1. Ba4NiCu4Ga (P21/m): a learned potential, on a structure that the potential relaxed and DFT didn't volume by a learned potential, on a structure that it relaxed and DFT didn't 27.95 Å³ per atom, formation energy by a learned potential, on a structure that it relaxed and DFT didn't -0.073 eV per atom, energy above rivals by a learned potential, on a structure that it relaxed and DFT didn't 68 meV per atom
2. monoclinic TiNi8Zn6Sn (C2/m): a learned potential, on a structure that the potential relaxed and DFT didn't volume by a learned potential, on a structure that it relaxed and DFT didn't 12.43 Å³ per atom, formation energy by a learned potential, on a structure that it relaxed and DFT didn't -0.279 eV per atom, energy above rivals by a learned potential, on a structure that it relaxed and DFT didn't 60 meV per atom
3. Mg4Zr5 (P63mc): a learned potential, on a structure that the potential relaxed and DFT didn't volume by a learned potential, on a structure that it relaxed and DFT didn't 22.55 Å³ per atom, formation energy by a learned potential, on a structure that it relaxed and DFT didn't 0.044 eV per atom, energy above rivals by a learned potential, on a structure that it relaxed and DFT didn't 50 meV per atom
4. trigonal CsBa3Pt2Au4Zn2 (P-3m1): a learned potential, on a structure that the potential relaxed and DFT didn't volume by a learned potential, on a structure that it relaxed and DFT didn't 27.49 Å³ per atom, formation energy by a learned potential, on a structure that it relaxed and DFT didn't -0.478 eV per atom, energy above rivals by a learned potential, on a structure that it relaxed and DFT didn't 128 meV per atom